{"compound": "Cs3AsO4", "space_group": "Imm2", "method": "hybrid DFT (HSE06)", "theoretical density [g/cc]": 4.555, "nearest-neighbor distance averaged over all atoms [angstrom]": 2.132, "a-axis lattice constant [angstrom]": 6.474, "cell parameter along the b axis [angstrom]": 8.925, "cell length c [angstrom]": 6.784, "mean distance between the arsenic site and the 4 closest atoms [angstrom]": 1.703}